Simulation summary

[r2SCAN+rVV10] a-SiO2 (4.1 OH/nm²), etch step (*O)3SiCl + Cl2(g) → (*O)2SiCl2 + *OCl (Cl2 breaking the Si-O back bond), at the Si that starts bonded to O at 1.61, O at 1.63, O at 1.64 and Cl at 2.01 Å, whose 1.64 Å bond breaks, 1.45 nm² cell (remark: this method missed its lab check on barriers; a lower path may exist; one patch of a glass that a learned potential made; one site of one small amorphous model; the surface is metastable, as it has a lower form): ΔE‡ relative to the adsorbed reactants = 2.96 eV, transition-state energy relative to the separated reactants = 2.50 eV, back-reaction barrier = 2.15 eV, overall forward barrier (maximum energy rise between any two states in reaction order) = 2.96 eV
[r2SCAN+rVV10] (100) silicon with a 2×1 dimer reconstruction and every dimer atom singly Cl-terminated, etch step (*Si)2(*SiCl)SiCl + HCl(g) → (*Si)2SiCl2 + *SiHCl (HCl breaking the Si-Si dimer bond; biaxially strained by -2%), 1.14 nm² cell (remark: this method missed its lab check on barriers): ΔE‡ relative to the adsorbed reactants = 1.80 eV, transition-state energy relative to the separated reactants = 1.63 eV, back-reaction barrier = 1.47 eV, overall forward barrier (maximum energy rise between any two states in reaction order) = 1.80 eV